{"compound": "YAlO₃ (yttrium monoaluminate)", "space_group": "R-3c", "system": "Ti on the Y site (Ti_Y), 1 of 8 replaced", "method": "r2SCAN", "net spin moment of the cell [μB]": 1, "largest spin moment on one atom [μB]": 0.907}
{"compound": "Bi₂MgBaO₅", "space_group": "Immm", "method": "WC", "energy of formation [eV per atom]": -2.03}